With DFT-PBEsol, we obtain for the (10-11) surface of TaN (P-62m) (7.3 Å film) a density of states N(E) averaged over approximately EF ± 0.2 eV of 0.449 states/eV per atom.
With DFT-r2SCAN, we obtain for Al-site Ga (Ga_Al) (next to 9 Al and 2 Ru) in RuCuAl12 (Amm2, no. 38) (substituted fraction x = 1/48) a ⟨dNN⟩ (dopant site, 11-fold coordination) of 2.834 Å and a relative change in volume per atom of 0.049 %.